Simulation summary

Formula  Space group  Case  Theory  ε_⊥ (normal to the (001) plane) [%]
Sc3TiPd4  I4/mmm, No. 139  -2% (001) biaxial strain  DFT-r2SCAN  2.784